{"formula": "ZnO (zinc monoxide)", "case": "cobalt-on-zinc substitution, charge +1, spin 2, about Cs symmetry, nucleus: Zn with 4 O at 1.96 to 2.02 Å, 3.24 Å from the atom with the most spin", "xc": "DD-PBE0 on HSE06 geometries", "remark": "the isotropic part lacks core polarization", "isotropic hyperfine coupling constant of ⁶⁷Zn [MHz]": 0.27, "b(⁶⁷Zn) (hyperfine convention A∥ = a + 2b) [MHz]": 0.28}